| crystal | symmetry | system | theory | remark | result |
|---|---|---|---|---|---|
| amorphous 5:1:6 indium-gallium-zinc oxide | - | In atom (neighbours O at 2.08, 2.12, 2.13, 2.18 and 2.20 Å; nearest metal Zn at 3.04 Å; 4.82 Å from the defect) at an O vacancy (charge +1; the missing O was bonded to 2 In and 2 Zn; nearest metals In at 2.0 Å, Zn at 2.1 Å, In at 2.2 Å, Zn at 2.6 Å and Ga at 3.6 Å) | HSE06 on r2SCAN geometries | a learned potential made the glass; this form is never the stable one in HSE06 | net s spin on the atom (in its PAW sphere) 0.001 electrons; net p spin on the atom (in its PAW sphere) 0.001 electrons; net d spin on the atom (in its PAW sphere) 0.000 electrons |
| aqueous conversion of [Co(O2)(H2O)5]⁺ (octahedral, quintet, ligand bound by 1 O) to [Co(O2)(H2O)4]⁺ (trigonal bipyramidal, quintet, ligand bound by 1 O) | - | balanced by liquid water; ligand, in any protonation state: peroxide | r2SCAN-D4/SMD//B3LYP-D4 with no outer waters | not checked against measurements; a ligand is largely a radical, so the oxidation state is only formal | standard Gibbs energy change at 25 °C 22.8 kJ/mol |
| substrate-free Hf₀.₅Zr₀.₅O₂ film 4 cation layers thick, cut parallel to the (1̄11) plane of the monoclinic P21/c crystal | - | alternating Hf/Zr atomic layers, clean surfaces | one-shot HSE06 on r2SCAN+rVV10 orbitals and geometries | not checked against measurements; the k-mesh can miss a band edge | ionisation energy (mean of both faces) 7.59 eV; electron affinity (mean of both faces) 2.34 eV; theoretical band gap (counting any surface states) 5.2 eV |
| Lu₅Ge₃C | P6₃/mcm | after r2SCAN structural relaxation | r2SCAN + spin-orbit coupling + Boltzmann transport with a constant mean free path | the same calculation in r2SCAN missed its lab check; so anisotropic that a polycrystal's value can lie far from the mean | ordinary weak-field Hall coefficient at 295 K (negative if electron-like) (field along a) 9.99 ×10⁻¹⁰ m³/C; ordinary weak-field Hall coefficient at 295 K (negative if electron-like) (field along c) -13.7 ×10⁻¹⁰ m³/C; ordinary weak-field Hall coefficient at 295 K (negative if electron-like) (averaged over directions) 2.09 ×10⁻¹⁰ m³/C |